Computed values

tetragonal OsRbCsCl4Br2 (#119) / PBEsol+SOC / calculated band gap: 0.00 eV
orthorhombic Ag2AsOF5 (#44) / DD-RSH-CAM / calculated band gap: 6.49 eV
tetragonal Al5Cu3NiPt (#99) / LDA / calculated band gap: 0.00 eV
hexagonal TiS (#187), at 8 GPa / LDA / calculated band gap: 0.00 eV